Calculated properties

V3Rh2Pt (P4/mmm, No. 123) / LDA / density of states within about 0.2 eV of the Fermi energy: 1.052 states/eV per atom
YZrN2 (110) surface (P4/mmm, No. 123), thickness t = 9.4 Å / WC / density of states within about 0.2 eV of the Fermi energy: 0.175 states/eV per atom
V4Mo3 (R-3m) / HSE06 / density of states within about 0.2 eV of the Fermi energy: 0.727 states/eV per atom
LaPt2Zn2 (I4/mmm) / PBEsol / density of states within about 0.2 eV of the Fermi energy: 0.424 states/eV per atom
V7Sn (I4/mmm, No. 139) / HSE06 / density of states within about 0.2 eV of the Fermi energy: 0.828 states/eV per atom
Ca6NiAs2 (10-10) surface (P-62m, No. 189), thickness t = 13.6 Å / r2SCAN / density of states within about 0.2 eV of the Fermi energy: 0.447 states/eV per atom
Sc3Ru2Cu (P4/mmm) / r²SCAN+rVV10 / density of states within about 0.2 eV of the Fermi energy: 0.554 states/eV per atom
Co2PtNi3Al6, (100)-cut slab, film thickness ca. 12 Å, Miller indices {102} in the underlying tetragonal lattice, Cu substitution at the outermost Co positions / HSE12 / density of states within about 0.2 eV of the Fermi energy: 0.226 states/eV per atom / spin polarization near E_F: 14.27 % / maximum atom-resolved spin moment: 1.496 Bohr magnetons
PdZn3 (100) surface (I4/mmm, No. 139), thickness t = 3.7 Å / HSE06 (remark: doubtful) / density of states within about 0.2 eV of the Fermi energy: 0.313 states/eV per atom
Co4PtAl5 (110) surface (P4/mmm, No. 123), thickness t = 7.9 Å / PBEsol / density of states within about 0.2 eV of the Fermi energy: 0.681 states/eV per atom / spin polarization near E_F: -3.76 % / maximum atom-resolved spin moment: 0.606 Bohr magnetons
Zr5RhZn4 (110) surface (P4/mmm, No. 123), thickness t = 4.7 Å / r2SCAN / density of states within about 0.2 eV of the Fermi energy: 1.044 states/eV per atom
Ca4Sb2N (100) surface (I4/mmm, No. 139), thickness t = 9.5 Å / r²SCAN+SOC / density of states within about 0.2 eV of the Fermi energy: 0.810 states/eV per atom
Ti2Ag3 (110) surface (P4/nmm, No. 129), thickness t = 4.7 Å / HSE06 / density of states within about 0.2 eV of the Fermi energy: 0.422 states/eV per atom / spin polarization near E_F: -2.56 % / maximum atom-resolved spin moment: 1.593 Bohr magnetons
La6In2N, (111) film, about 12 Å thick (on the ordered crystal's own axes), with Ga for the outermost In / mTASK / density of states within about 0.2 eV of the Fermi energy: 0.778 states/eV per atom
Ti3PN (110) surface (Cmcm, No. 63), thickness t = 9.1 Å / LDA / density of states within about 0.2 eV of the Fermi energy: 0.776 states/eV per atom
Ir2PdSi2 (P4/mbm, No. 127) / BLYP / density of states within about 0.2 eV of the Fermi energy: 0.326 states/eV per atom